Calculated properties

Q: What does DFT-PBE give for Mo<sub>3</sub>WS<sub>4</sub>Te<sub>4</sub> (Pm) (-3% biaxial strain in the (001) plane) (remark: doubtful)?
A: The m<sub>e</sub>* is 0.52 m_0.

Q: What does DFT-r2SCAN give for 2H-WSSe (-2% biaxial strain in the (0001) plane)?
A: The m<sub>e</sub>* is 0.42 m_0.

Q: What does DFT-PBEsol give for o-hafnium oxide (Pca2<sub>1</sub>)?
A: The m<sub>e</sub>* is 1.84 m_0.

Task: estimate the DFT-PBEsol result for Na2HfMoO6 (R3) (remark: doubtful).
Answer: m<sub>e</sub>* 0.59 m_0

Q: What does DFT-PBEsol give for GaBiCu<sub>2</sub>O<sub>4</sub> (P-3m1)?
A: The m<sub>e</sub>* is 0.50 m_0.

Task: estimate the mBJ result for ZnHgPI (Pmm2) (-1% biaxial strain in the (001) plane).
Answer: m<sub>e</sub>* 0.24 m_0

Task: estimate the DFT-PBEsol result for MgGeO3 (R32) (+2.4% biaxial strain in the (0001) plane).
Answer: m<sub>e</sub>* 0.28 m_0

Task: estimate the PBEsol+D3(BJ) result for AlInZnO<sub>4</sub> (Imma) (-3% uniaxial strain along [010]).
Answer: m<sub>e</sub>* 0.25 m_0

Q: What does DFT-r2SCAN give for TiSc<sub>2</sub>SrO<sub>6</sub> (R32)?
A: The m<sub>e</sub>* is 1.21 m_0.

Q: What does WC give for HfSiC<sub>2</sub> (P6<sub>3</sub>mc) (+1.6% biaxial strain in the (0001) plane)?
A: The m<sub>e</sub>* is 0.33 m_0.

Task: estimate the MS2 result for scandium aluminate (R3c) (remark: doubtful).
Answer: m<sub>e</sub>* 2.80 m_0

Task: estimate the DFT-PBEsol result for ZnHgS<sub>2</sub> (P2) (+2.4% uniaxial strain along [001]) (remark: doubtful: the gap is so narrow that the bands may be inverted).
Answer: m<sub>e</sub>* 0.13 m_0

Q: What does optB88-vdW give for MoWS<sub>4</sub> (P-6m2) (remark: doubtful)?
A: The m<sub>e</sub>* is 0.74 m_0.

Q: What does DFT (LDA) give for W2SSeTe2 (P3m1) (-3% biaxial strain in the (0001) plane)?
A: The m<sub>e</sub>* is 0.44 m_0.

Task: estimate the PBE+D3(BJ) result for Al<sub>4</sub>Se<sub>3</sub>S (P3m1) (+0.8% biaxial strain in the (0001) plane).
Answer: m<sub>e</sub>* 0.47 m_0

Q: What does DFT-r2SCAN give for AlGa<sub>7</sub>Sb<sub>3</sub>As<sub>5</sub> (Cm) (remark: doubtful: the gap is so narrow that the bands may be inverted)?
A: The m<sub>e</sub>* is 0.05 m_0.

Task: estimate the r²SCAN+D3(BJ) result for RuO4 (C2/c).
Answer: m<sub>e</sub>* 2.37 m_0

Task: estimate the revPBE result for AlInO<sub>3</sub> (R3c).
Answer: m<sub>e</sub>* 0.28 m_0

Q: What does DFT-PBE give for ZnPbSSe (P3m1)?
A: The m<sub>e</sub>* is 0.42 m_0.

Q: What does DFT-r2SCAN give for Ge<sub>2</sub>STe (Pm)?
A: The m<sub>e</sub>* is 0.23 m_0.

Task: estimate the DFT-PBEsol result for HfSiN2O (Cc).
Answer: m<sub>e</sub>* 0.60 m_0

Task: estimate the DFT-PBEsol result for a 2D slab of GeSc<sub>2</sub>Te<sub>4</sub> (+2.4% uniaxial strain along a shortest lattice vector, other dimensions held) (remark: doubtful).
Answer: m<sub>e</sub>* 0.39 m_0

Q: What does DFT-r2SCAN give for tantalum pentoxide (Cm) (+1.6% uniaxial strain along [001])?
A: The m<sub>e</sub>* is 2.29 m_0.

Task: estimate the DFT-PBE result for layered lithium niobite (+3% biaxial strain in the (0001) plane, other dimensions held) (remark: doubtful).
Answer: m<sub>e</sub>* 0.71 m_0